DFT results

crystal	space group	case	functional	E_form [eV]
trigonal HfZrPtTe6	P3m1	V_Te^0 (site 5 of 6), 36-atom cell, μ_i = μ_i(pure element)	r2SCAN+D3(BJ)	1.89